Computed values

Task: estimate the r²SCAN+U fit to orders, Monte Carlo result for CsFeO2 in I-42d (transition: Néel).
Answer: Néel temperature by the fit to orders 844 K